{"formula": "HfAl3", "sg": "#139", "case": "self-supporting film (orientation (112), thickness 1.17 nm), TiAl3-type structure, 5 atomic layers, 300 K, conduction along [1-10]", "xc": "DFT (r2SCAN)", "remark": "not checked against measurements", "ballistic conductance per width [G₀/nm]": 5.34, "ballistic conductance per cross-sectional area [×10¹⁵ S/m²]": 0.353, "ratio to the bulk's ballistic conductance per area": 0.757, "ratio to the bulk's conductivity (at the same constant relaxation time)": 0.453}
{"formula": "TiSi2", "sg": "#70", "case": "self-supporting film (orientation (010), thickness 1.24 nm), shortest axis: a, longest axis: c, atomic layers: 18, termination: Si on both faces (cut 0.72 Å above the next Ti layer), top-face adsorbate: ordered O, coverage: 4.9 atoms/nm², temperature: 300 K, transport direction: [10-1]", "xc": "PBEsol on rescaled r²SCAN geometries", "remark": "not checked against measurements", "ballistic conductance per width (Fermi level shifted by -0.2 eV) [G₀/nm]": 6.80, "ballistic conductance per width (Fermi level shifted by -0.1 eV) [G₀/nm]": 7.21, "ballistic conductance per width (Fermi level shifted by +0.1 eV) [G₀/nm]": 6.02, "ballistic conductance per width (Fermi level shifted by +0.2 eV) [G₀/nm]": 5.60}
{"formula": "OsSi", "sg": "#221", "case": "self-supporting film (orientation (110), thickness 2.29 nm), number of atomic layers: 11, T: 300 K, transport axis: [1-10]", "xc": "RPBE on rescaled r²SCAN geometries", "remark": "not checked against measurements", "ballistic conductance per width [G₀/nm]": 12.7, "ballistic conductance per cross-sectional area [×10¹⁵ S/m²]": 0.426, "ratio to the bulk's ballistic conductance per area": 0.887, "ratio to the bulk's conductivity (at the same constant relaxation time)": 0.551}
{"formula": "CoSi", "sg": "P213", "case": "free-standing 1.1 nm thick (100) film, 20 atomic layers, both faces Co/Si-terminated and cut 0.87 Å above the next Co/Si layer, with 5.2 Cl atoms/nm² adsorbed in an ordered layer on the top face, 300 K, current along the more conductive in-plane <100> axis", "xc": "PBEsol + non-self-consistent spin-orbit coupling on rescaled r²SCAN geometries", "remark": "not checked against measurements; functionals differ widely on its moments", "ballistic conductance per width [G₀/nm]": 3.70, "ballistic conductance per cross-sectional area [×10¹⁵ S/m²]": 0.261, "ratio to the bulk's ballistic conductance per area": 3.52, "ratio to the bulk's conductivity (at the same constant relaxation time)": 2.48, "ratio to the clean film's ballistic conductance (along the same crystal direction)": 0.742}
{"formula": "Al3Os2", "sg": "#139", "case": "self-supporting film (orientation (001), thickness 1.42 nm), 10 atomic planes, Al termination top and bottom, bulk-truncated d12(Al–Os) = 1.26 Å, 300 K, I ∥ [010]", "xc": "PBEsol on rescaled r²SCAN geometries", "remark": "not checked against measurements", "ballistic conductance per width (Fermi level shifted by -0.2 eV) [G₀/nm]": 12.8, "ballistic conductance per width (Fermi level shifted by -0.1 eV) [G₀/nm]": 10.5, "ballistic conductance per width (Fermi level shifted by +0.1 eV) [G₀/nm]": 8.65, "ballistic conductance per width (Fermi level shifted by +0.2 eV) [G₀/nm]": 7.98}
{"formula": "PdSi", "sg": "#62", "case": "self-supporting film (orientation (100), thickness 0.56 nm), 8 atomic planes, Si termination top and bottom, bulk-truncated d12(Si–Pd) = 0.97 Å, 300 K, I ∥ [010]", "xc": "DFT (r2SCAN)", "remark": "not checked against measurements", "ballistic conductance per width (Fermi level shifted by -0.2 eV) [G₀/nm]": 2.75, "ballistic conductance per width (Fermi level shifted by -0.1 eV) [G₀/nm]": 2.60, "ballistic conductance per width (Fermi level shifted by +0.1 eV) [G₀/nm]": 3.35, "ballistic conductance per width (Fermi level shifted by +0.2 eV) [G₀/nm]": 4.17}
{"formula": "Al2Pt", "sg": "#225", "case": "self-supporting film (orientation (100), thickness 1.08 nm), 7-atomic-layer slab, Al termination on both surfaces, 300 K, current ∥ [011]", "xc": "DFT (r2SCAN)", "remark": "not checked against measurements", "ballistic conductance per width (Fermi level shifted by -0.2 eV) [G₀/nm]": 10.4, "ballistic conductance per width (Fermi level shifted by -0.1 eV) [G₀/nm]": 10.5, "ballistic conductance per width (Fermi level shifted by +0.1 eV) [G₀/nm]": 8.50, "ballistic conductance per width (Fermi level shifted by +0.2 eV) [G₀/nm]": 8.89}
{"formula": "W2N", "sg": "#141", "case": "self-supporting film (orientation (001), thickness 1.18 nm), 18-layer slab, W termination on both surfaces, cleavage plane 0.14 Å above the next N plane, 300 K, transport along the higher-conductance in-plane ⟨100⟩ direction", "xc": "PBEsol + non-self-consistent spin-orbit coupling on rescaled r²SCAN geometries", "remark": "not checked against measurements", "ballistic conductance per width [G₀/nm]": 11.3, "ballistic conductance per cross-sectional area [×10¹⁵ S/m²]": 0.746, "ratio to the bulk's ballistic conductance per area": 0.838, "ratio to the bulk's conductivity (at the same constant relaxation time)": 0.666}
{"formula": "Re", "sg": "P63/mmc", "case": "free-standing 1.19 nm thick (10-10) film, 10 atomic layers, both faces Re-terminated and cut 0.80 Å above the next layer, 300 K, current along [0001]", "xc": "PBEsol + non-self-consistent spin-orbit coupling on rescaled r²SCAN geometries", "remark": "not checked against measurements", "ballistic conductance per width [G₀/nm]": 13.3, "ballistic conductance per cross-sectional area [×10¹⁵ S/m²]": 0.863, "ratio to the bulk's ballistic conductance per area": 0.868, "ratio to the bulk's conductivity (at the same constant relaxation time)": 0.507}
{"formula": "Al3Ru2", "sg": "#139", "case": "self-supporting film (orientation (110), thickness 0.87 nm), number of atomic layers: 4, T: 300 K, transport axis: [1-10]", "xc": "PBEsol on rescaled r²SCAN geometries", "remark": "not checked against measurements", "ballistic conductance per width [G₀/nm]": 5.97, "ballistic conductance per cross-sectional area [×10¹⁵ S/m²]": 0.532, "ratio to the bulk's ballistic conductance per area": 1.03, "ratio to the bulk's conductivity (at the same constant relaxation time)": 0.690}
{"formula": "Ta2N", "sg": "#164", "case": "self-supporting film (orientation (0001), thickness 1.47 nm), 9 atomic planes, Ta termination top and bottom, bulk-truncated d12(Ta–N) = 1.26 Å, 300 K, I ∥ [1-100]", "xc": "PBEsol + non-self-consistent spin-orbit coupling on rescaled r²SCAN geometries", "remark": "not checked against measurements", "ballistic conductance per width [G₀/nm]": 9.56, "ballistic conductance per cross-sectional area [×10¹⁵ S/m²]": 0.506, "ratio to the bulk's ballistic conductance per area": 0.768, "ratio to the bulk's conductivity (at the same constant relaxation time)": 0.541}
{"formula": "Co", "sg": "#225", "case": "self-supporting film (orientation (110), thickness 1.84 nm), number of atomic layers: 15, T: 300 K, transport axis: [1-10]", "xc": "r²SCAN on rescaled PBEsol geometries", "remark": "not checked against measurements; a lower magnetic state may have been missed", "ballistic conductance per width (Fermi level shifted by -0.2 eV) [G₀/nm]": 29.8, "ballistic conductance per width (Fermi level shifted by -0.1 eV) [G₀/nm]": 28.8, "ballistic conductance per width (Fermi level shifted by +0.1 eV) [G₀/nm]": 28.4, "ballistic conductance per width (Fermi level shifted by +0.2 eV) [G₀/nm]": 29.3}
{"formula": "Al2Cu", "sg": "#140", "case": "self-supporting film (orientation (110), thickness 3.11 nm), 29 atomic layers, Al termination on both faces, as-cut d12 = 1.35 Å to the subsurface Al layer, ordered N overlayer on the top face, coverage 4.9 atoms nm⁻², T = 300 K, I ∥ [001]", "xc": "DFT (r2SCAN)", "remark": "not checked against measurements", "ballistic conductance per width [G₀/nm]": 24.3, "ballistic conductance per cross-sectional area [×10¹⁵ S/m²]": 0.607, "ratio to the bulk's ballistic conductance per area": 0.544, "ratio to the bulk's conductivity (at the same constant relaxation time)": 0.379, "ratio to the clean film's ballistic conductance (along the same crystal direction)": 0.689}
{"formula": "W", "sg": "Im-3m", "case": "free-standing 4.94 nm thick (110) film, 22 atomic layers, 300 K, current along [001]", "xc": "RPBE on rescaled r²SCAN geometries", "remark": "not checked against measurements", "ballistic conductance per width [G₀/nm]": 60.0, "ballistic conductance per cross-sectional area [×10¹⁵ S/m²]": 0.934, "ratio to the bulk's ballistic conductance per area": 1.04, "ratio to the bulk's conductivity (at the same constant relaxation time)": 0.952}
{"formula": "Rh", "sg": "#225", "case": "self-supporting film (orientation (100), thickness 1.14 nm), 6-atomic-layer slab, ordered Cl adsorption on the top side at a coverage of 6.9 × 10¹⁴ atoms/cm², conduction along [001] at 300 K", "xc": "PBEsol on rescaled r²SCAN geometries", "remark": "not checked against measurements; functionals differ widely on its moments", "ballistic conductance per width (Fermi level shifted by -0.2 eV) [G₀/nm]": 20.9, "ballistic conductance per width (Fermi level shifted by -0.1 eV) [G₀/nm]": 20.6, "ballistic conductance per width (Fermi level shifted by +0.1 eV) [G₀/nm]": 22.6, "ballistic conductance per width (Fermi level shifted by +0.2 eV) [G₀/nm]": 21.8}
{"formula": "TaC", "sg": "#225", "case": "self-supporting film (orientation (100), thickness 0.45 nm), number of atomic layers: 2, T: 300 K, transport axis: [011]", "xc": "PBEsol + non-self-consistent spin-orbit coupling on rescaled r²SCAN geometries", "remark": "not checked against measurements", "ballistic conductance per width [G₀/nm]": 6.18, "ballistic conductance per cross-sectional area [×10¹⁵ S/m²]": 1.08, "ratio to the bulk's ballistic conductance per area": 0.998, "ratio to the bulk's conductivity (at the same constant relaxation time)": 0.771}